DFT results

YbRuIrSi2 (I-4m2) by r2SCAN → magnitude of ms(Yb) with SOC 0.21 μ_B, net spin moment with SOC 0.21 μB per formula unit
V2RuPt2 (C2/m) by r2SCAN → magnitude of ms(V) with SOC 1.09 μ_B, magnitude of ms(Ru) with SOC 0.43 μ_B
SrNpTiO6 (P-31c) by r²SCAN+U → magnitude of ms(Np) with SOC 0.96 μ_B, net spin moment with SOC 0.94 μB per formula unit
NpPuS3 (Pnma) by r2SCAN → magnitude of ms(Np) with SOC 3.44 μ_B, magnitude of ms(Pu) with SOC 4.61 μ_B, net spin moment with SOC 8.72 μB per formula unit
CrMnPt6 (P4/mmm) by r2SCAN → magnitude of ms(Cr) with SOC 3.10 μ_B, magnitude of ms(Mn) with SOC 4.09 μ_B
TaFeIrZn (F-43m) by r2SCAN → magnitude of ms(Fe) with SOC 2.37 μ_B, magnitude of ms(Ir) with SOC 0.19 μ_B
BaIrO4 (P-1) by r2SCAN → magnitude of ms(Ir) with SOC 0.31 μ_B
Mn2Pt5Cu (I4/mmm) by r2SCAN → magnitude of ms(Mn) with SOC 4.01 μ_B, net spin moment with SOC 8.46 μB per formula unit
Ag6TeF12 (R-3) by r2SCAN → magnitude of ms(Ag) with SOC 0.20 μ_B, net spin moment with SOC 1.93 μB per formula unit
Na2Cr3Te2Se4 (C2/m) by r2SCAN → magnitude of ms(Cr) with SOC 2.94 μ_B, magnitude of ms(Te) with SOC 0.18 μ_B, magnitude of ms(Se) with SOC 0.14 μ_B, net spin moment with SOC 8.36 μB per formula unit
UBr4Cl (P-1) by r²SCAN+rVV10 → magnitude of ms(U) with SOC 1.03 μ_B
Co4Ni7Ir (P-1) by r2SCAN → magnitude of ms(Co) with SOC 2.03 μ_B, magnitude of ms(Ni) with SOC 0.76 μ_B, magnitude of ms(Ir) with SOC 0.66 μ_B, net spin moment with SOC 13.16 μB per formula unit